First-principles data

V4Zn5 (space group I4/mmm, No. 139) was studied in Meep, on r²SCAN, where its wire-grid extinction ratio at 193 nm equals 17.1 dB and its wire-grid transmittance at 193 nm equals 34 %. Zr2Co6C (space group Fm-3m, No. 225) was studied in Meep, on r²SCAN, where its wire-grid extinction ratio at 193 nm equals 17.2 dB and its wire-grid transmittance at 193 nm equals 32 %.